compound	symmetry	system	functional	remark	highest Γ-point phonon frequency [1/cm]
Co2Hf	Fd-3m, #227	at 6 GPa	DFT (r2SCAN)	without LO-TO splitting	345
ordered Ge0.75Sn0.25	P63mc, #186	-	PET-OMat-S (machine-learned potential)	without LO-TO splitting	253